DFT results

diffusion of niobium along the Σ3 (112)[1-10] symmetrical tilt grain boundary in body-centered cubic molybdenum by DFT-r2SCAN (remark: this method missed its lab check) → segregation energy from its most stable site in bulk Mo (negative if bound) 0.04 eV